Computed values

compound	space group	case	theory	remark	result
Al	Fm-3m	randomly placed Nb atoms on Al sites, 2.9 per 100 lattice sites	LDA on PBEsol geometries	-	density of states at the Fermi level 0.41 states/(eV atom)
surface reaction Rh(CH$_2$CHCH$_2$)(ads) + H(ads) → Rh(ads) + CH$_3$CHCH$_2$(ads) on Rh(100)	-	-	rev-vdW-DF2	this method missed its lab check; the saddle is only one stage's, and another may be higher; DFT didn't follow the whole path	activation barrier from the separately adsorbed reactants 0.70 eV
a-Nb$_2$O$_5$	-	reaction Nb-O + H2S → Nb-SH + H-O of one molecule with one Nb-O bond, at one 2.01 Å bond picked for a low transition state, with the attacked Nb bonded to 5 O, and the leaving O to 2 Nb at an angle of 151° to the bond	r²SCAN on r²SCAN+rVV10 geometries	the same calculation in r2SCAN+rVV10 missed its lab check on reaction energies; a learned potential made the glass; other bonds change too; the search is unsure in glasses with a metal; the attacked bond doesn't fully break	reaction energy (from the free gas and the empty glass, negative if favourable) -0.10 eV
HfB2	P6/mmm	interstitial Ta	PBEsol on r²SCAN geometries	not checked against measurements; may not be converged with the cell's size; it pushes an atom of B off its site	solution energy (against bulk Ta) 14.60 eV
clean Ir(111)	-	gain peak (mostly the C-H stretch of CH bonded to two C and Ir; the higher in wavenumber of 2 such) in the infrared difference spectrum (after less before, reacting groups only, field normal to the surface, 20 cm-1 line width) of the step RuCp2 → Ru(C5H5)* + C5H5*, 1.0 nm² cell	r²SCAN+rVV10	such values missed their lab check in r2SCAN+rVV10; the product may have lower forms	harmonic wavenumber 3179 cm-1
amorphous In-Zn oxide (In:Zn = 2:1)	-	Zn atom (bonded to 5 O; to 4 O without the defect; 2.62 Å from the defect) at interstitial H (charge -1; as a hydroxyl; nearest metals Zn at 2.5 Å, Zn at 2.6 Å, In at 2.7 Å, In at 2.8 Å and In at 2.9 Å)	r2SCAN	not checked against measurements; a learned potential made the glass; metals trap two of the electrons, and in HSE06 such forms are almost never as stable as charge +1; includes a lasting rearrangement of the glass; without the cell's charged background, about 0.2 eV higher per unit of positive charge; with the core hole its sign may differ	initial-state Zn 1s binding-energy shift (relative to its element's mean in the defect-free film) -0.29 eV; initial-state Zn 1s binding-energy shift (relative to the same atom without the defect) -0.44 eV
orthorhombic Pca21 HfO$_2$ in which Y atoms clustered next to one another take 12.5% of the metal sites and 3.12% of the O atoms are removed to balance the charge	-	stress-free, Hf28Y4O62 cell, uniform polarization reversal with oxygen crossing the cation planes, through Pbcm	r²SCAN+rVV10	-	volume per cation site (at the transition state) 33.33 Å³; calculated band gap (at the transition state) 3.77 eV
(V_O + H) near the interface of GaN(0001) with overlying Al$_2$O$_3$	-	2.7 Å into the amorphous Al2O3 from interface 1, the Ga face, (0001), of GaN against Al2O3	HSE06	one site in one model	net spin moment (charge state -1) 0.00 μB; length of the H atom's shortest bond, to Al (charge state -1) 1.673 Å; intrinsic atomic orbital (IAO) charge of the H atom (charge state -1) -0.27 e
Ru(0001)-(2×2)-O (hcp hollow, 1/4 ML)	-	band of the C-H stretch of CH2 bonded to C and Ru (the lower in wavenumber of 2 such; one mode per cell) at the reacting site after the step Pt(MeCp)Me3 → C9H15Pt* + H* (Pt(MeCp)Me3 dissociates at a C-H bond of the ring's methyl), 1.0 nm² cell	r²SCAN+rVV10	not checked against measurements; the product may have lower forms	infrared intensity (per cell, field normal to the surface) 0.4 km/mol
amorphous Ga2O3	-	O atom (bonded to 3 Ga; 3.97 Å from the defect) (the lower in coupling of 2 such) at an O vacancy holding one H (charge -1; as H on metal; the missing O was bonded to 3 Ga; nearest metals Ga at 1.7 Å, Ga at 1.9 Å, Ga at 2.1 Å, Ga at 3.1 Å and Ga at 3.3 Å)	HSE06 on r²SCAN geometries	such values missed their lab check; a learned potential made the glass; metals trap two of the electrons; includes a lasting rearrangement of the glass	quadrupole coupling C_Q of ¹⁷O 5.38 MHz
hydroxylated anatase TiO2(001), with 4.7 terminal OH per nm²	-	F atom (bonded to Ti of the surface; one of 2 alike) of reacted NF3 (split into NO (with O from the slab, with no bond to the surface) and 3 × F (on Ti)), coverage 0.78 per nm²	r²SCAN+rVV10	the real surface's full reconstruction is left out; other products may be lower	bond length F-Ti (to the surface) 1.87 Å; height above the adsorbate-free surface's top heavy atom 0.3 Å
Ta	Im-3m	Ni on Ta's site at the ⟨100⟩ edge dislocation, Burgers vector ⟨100⟩, line along ⟨011⟩, glide plane (011), one defect per 9.3 Å of line	PBEsol	-	distance from Ni to its nearest atom (in the bulk) 2.79 Å; Löwdin charge of Ni (in the bulk) 0.50 e
Ge–Si bond cleavage in GeH(OH)$_2$-SiH$_3$ (a cluster model of SiGe) by aqueous F⁻ in the presence of NH$_4$⁺	-	3 further explicit waters, etchant at 1 mol/L, its parts already together, associative path	PBE0-D3(BJ)/SMD//B3LYP-D4	this method missed its lab check	Gibbs energy of the reactant complex relative to the separated reactants (25 °C) 11.2 kJ/mol; Gibbs energy of the first transition state relative to the separated reactants (Ge-F forms, 25 °C) 40.0 kJ/mol; Gibbs energy of the first intermediate relative to the separated reactants (adduct, 25 °C) 29.6 kJ/mol; Gibbs energy of the second transition state relative to the separated reactants (Ge-Si breaks, 25 °C) 135.1 kJ/mol; Gibbs energy of the second intermediate relative to the separated reactants (with the bond broken and a new group on the center, 25 °C) 120.0 kJ/mol; Gibbs energy of the third transition state relative to the separated reactants (H transfer, 25 °C) 122.5 kJ/mol
Dy2O3	Ia-3	Ca on Dy's site, on the 8a site with 6 O neighbours at a mean 2.28 Å	DD-RSH-CAM	the host's gap may be too wide; set by a bond between the host's own atoms, which hardly bind the guest; this method missed its lab check; 4f levels left out	transition level above valence band (+2/+1) 0.82 eV
near-interface H_i at the In$_{0.5}$Ga$_{0.5}$As(110)/Al$_2$O$_3$ interface	-	8.0 Å into the In0.5Ga0.5As from interface 2, the lower (110) face of In0.5Ga0.5As against Al2O3, bonded to 1 As at charge +1, bonded to 1 Ga at charge -1	HISS	one site in one model; one charge is only metastable; the same calculation in HSE06 missed its lab check	transition level above valence band of In0.5Ga0.5As (+1/0) 1.25 eV; transition level above valence band of In0.5Ga0.5As (+1/-1) 0.91 eV
reaction Al(C2H5)2(Cp)* → Al(C2H5)2* + (Cp)* on Al-terminated D023-ZrAl3(110)	-	-	RPBE//rev-vdW-DF2	a reactant or product has no intact minimum	energy of the transition state relative to the gas-phase reactant 0.39 eV
gaseous Mo(CO)4(NH3)	-	name: amminetetracarbonylmolybdenum	binary-encounter-Bethe (BEB) theory on G0W0 levels//ωB97X-D3(BJ)	not checked against measurements	peak total electron-impact ionization cross section 22.7 Å²; electron energy at the peak of the ionization cross section 82 eV
interstitial H near the interface of SiO2 on Si0.5Ge0.5(001) strained to Si	-	0.9 Å into the amorphous SiO2 from interface 2, bonded to 1 O at charge +1, bonded to 1 Si at charge -1	HISS	one site in one model; its rebonding leaves an atom further out short of a bond; the same calculation in HSE06 missed its lab check	effective correlation energy U (charge 0) 0.20 eV
SiH$_3$Cl(a) → SiH$_2$Cl(a) + H(a) on Si-terminated CoSi$_2$(111) predosed to a coverage of 5.4 Co atoms/nm²	-	1.12 nm² cell	harmonic transition-state theory on r²SCAN+rVV10//rev-vdW-DF2	the same calculation in rev-vdW-DF2 missed its lab check on clean surfaces' barriers; may include the slab's own magnetism; DFT didn't follow the whole path	log10 of the backward rate constant in s⁻¹ (300 °C, per site at unit coverages) 8.3; log10 of the reaction probability per collision from the gas (300 °C) 0.0
amorphous oxide of In and Ga in the atomic ratio 1:1	-	O atom (bonded to 1 In and 2 Ga; 3.63 Å from the defect) at an O vacancy holding one H (charge -1; as H on metal; the missing O was bonded to 1 In and 2 Ga; nearest metals Ga at 1.7 Å, In at 2.0 Å, Ga at 3.0 Å, Ga at 3.5 Å and Ga at 3.5 Å)	r2SCAN	not checked against measurements; a learned potential made the glass; it may ionize in a larger cell; metals trap two of the electrons, and in HSE06 such forms are almost never as stable as charge +1; includes a lasting rearrangement of the glass; without the cell's charged background, about 0.2 eV higher per unit of positive charge; with the core hole its sign may differ	initial-state O 1s binding-energy shift (relative to its element's mean in the defect-free film) 0.49 eV; initial-state O 1s binding-energy shift (relative to the same atom without the defect) 0.33 eV
interstitial carbon near the interfaces of SiO$_2$ with the two polar faces of 4H-SiC (model 3)	-	0.6 Å into the amorphous SiO2 from interface 2, the C face, (000-1), of 4H-SiC against SiO2, bonded to 1 C + 1 O at charge +2, bonded to 1 C + 1 H + 1 O + 1 Si at charge -2	r2SCAN	one site in one model; includes a wider rearrangement of the stack; the defect moves or rebonds away from this site; the same calculation in HSE06 missed its lab check	effective correlation energy U (charge 0) 2.82 eV; effective correlation energy U (charge -1) -0.16 eV
aqueous [Ce(C5H7O2)(OH)(H2O)6]²⁺	-	tricapped trigonal prismatic, singlet, ligand bound by 2 carbonyl O; ligand, in any protonation state: acetylacetonate	ωB97M-V/SMD//B3LYP-D4 with no outer waters	-	HOMO energy -9.178 eV; LUMO energy (may be a diffuse state) -1.834 eV; continuum solvation energy -821.3 kJ/mol; dipole moment (about the center of mass) 7.07 D
rhombohedral BaTiO3	R3m	Pt on Ba's site	r2SCAN	this charge state isn't settled	distance from the Pt atom to its nearest neighbour, O (charge +1) 1.95 Å; displacement of the Pt atom from the lattice site (charge +1) 1.36 Å; distance from the Pt atom to its nearest neighbour, O (charge 0) 2.05 Å; displacement of the Pt atom from the lattice site (charge 0) 1.53 Å
(100) surface of molybdenum, initially bare, with 1.3 sulfur atoms added per square nanometer	-	recoil ejection of Mo from the surface, kick along the outward normal to the Mo atom, which has 9 Mo-Mo and 1 Mo-S bonds to the surface and lies 1.42 Å below the highest atom, 0.79 nm² cell at 0 K	r²SCAN+rVV10 on r²SCAN geometries	the same calculation in r2SCAN missed its lab check on differences between elements' cohesive energies; r2SCAN probably overstates the slab's magnetism	frozen-atom removal energy (to take neutral Mo far away with every atom frozen) 6.99 eV